Computed values

Na<sub>2</sub>Gd<sub>7</sub>C<sub>4</sub>F<sub>7</sub> [R-3m, no. 166] by PBE → net magnetic moment μ 0.35 μ_B/atom